DFT results

Formula	Symmetry	Functional	ΔE_mix vs. R3m CdSnAsSb and R3m CdSnBiSb [meV per atom]
Cd3Sn3BiAs2Sb3	Cm, monoclinic	HSE06	-2.568